DFT results

crystal & case & theory & remark & NQCC C_Q for Ga-71 [MHz] \\
\hline
am-InGaZnO₄ & Ga atom (bonded to 4 O; to 5 O without the defect; 2.31 Å from the defect) at interstitial H (charge -1; as a hydroxyl; nearest metals Ga at 2.3 Å, Ga at 2.5 Å, Zn at 2.8 Å, In at 2.9 Å and In at 3.0 Å) & LAK on r2SCAN geometries & such values missed their lab check; a learned potential made the glass; it may ionize in a larger cell; metals trap two of the electrons, and in HSE06 such forms are almost never as stable as charge +1; includes a lasting rearrangement of the glass & 19.0 \\